Simulation summary

| crystal | symmetry | system | method | ⟨ε_⊥⟩ [%] |
|---|---|---|---|---|
| Ba2Hf2O5S | I4/mmm | -0.75% uniaxial strain along [110] | DFT (PBE) | 0.186 |
| Ge5Sn3 | P3m1 | -3.6% uniaxial strain along [0001] | DFT (PBE) | 0.660 |
| Pt3IrAl4 | R3 | -2% uniaxial strain along [0001] | DFT (PBEsol) | 0.721 |
| CdSnTe3 | #160 | uniaxial strain ∥ [1-100]: +3% | DFT (PBE) | -1.002 |